DFT-LDA run on VRb2F4 (space group I4/mmm) finished: theoretical width of the largest electronic gap close to EF = 0.645 eV, theoretical E_LUMO − E_HOMO = 0.645 eV
r²SCAN run on NiCdF4, slab model of the (010) surface, approximately 10 Å in thickness, {110}-oriented in the parent tetragonal frame, bromine in place of the outermost fluorine finished: magnetic moment = 0.3 μ_B/atom
GGA-PBEsol run on FeYGe2 (11-20) surface (space group R-3m), t_film = 4.0 Å (remark: not the ground state) finished: mean nearest-neighbor separation = 2.519 Å, slab thickness between the outermost nuclei = 2.449 Å, min. internuclear distance = 2.381 Å
GGA-PBEsol run on GaPt2Mg (space group P63/mmc), neutral interstitial carbon atom (C_i), 32-atom supercell finished: density of states within about 0.4 eV of the Fermi energy = 0.340 states/eV per atom
GGA-PBEsol run on MoBaO4 (space group I41/amd), oxygen-site phosphorus (P_O), sublattice concentration 1/32 finished: theoretical E_LUMO − E_HOMO = 0.360 eV
r²SCAN run on Al5In2As5Sb2 (space group Cm), indium-site lead (Pb_In) (site 2 of 2), sublattice concentration 1/6 (remark: doubtful) finished: ΔE_sub = 1.5 eV
MACE-MPA-0 (machine-learned potential) run on AlCuNiCo (space group F-43m) finished: bulk elastic modulus = 168 GPa
HSE run on RuMoGe, slab model of the (11-20) surface, approximately 8 Å thick, indexed in the ordered unit cell, with Co on the outermost Ru sites finished: theoretical band gap = 0.0 eV